DFT results

1. monoclinic Cu3Ni3Te in C2/m, No. 12: DFT (r2SCAN) (remark: the magnetic order is undecided) largest atomic moment 0.51 μB, magnetisation 0.07 T, size of the spin polarisation at Fermi level 21 %, lead of parallel spins over the best other order 0.0 meV per magnetic atom
2. tetragonal AlBFe in I41/amd, No. 141: DFT (r2SCAN) net moment 0.50 μB per atom
3. IrWO6 in R-3: r²SCAN+U largest atomic moment 0.63 μB, magnetisation 0.00 T, size of the spin polarisation at Fermi level 0.00 %, lead of parallel spins over the best other order -83 meV per magnetic atom
4. In3Al5As8 in C2: hybrid DFT (HSE06) energy of formation -0.51 eV per atom
5. In2Ge in P63/mmc: DFT (r2SCAN) energy of formation 0.14 eV per atom
6. ZrVO3 in Pna21: r²SCAN+U bulk modulus 149 GPa
7. TiGeSi in Cmcm: DFT (r2SCAN) bulk modulus 125 GPa
8. orthorhombic AuIn2Rb in Cmcm, No. 63: r²SCAN+rVV10 shear modulus 16 GPa, Young's modulus 38 GPa